DFT (PBE) gives YScO3 (Pnma) a hole eff. mass (directional harmonic avg.) of 0.982 m_0.